HSE run on LiCu2VSeS3 (No. 8) finished: enthalpy of formation = -0.87 eV atom⁻¹
r²SCAN run on Zr2Ta2Rh (No. 139) finished: room-temperature resistivity = 40.4 μΩ-cm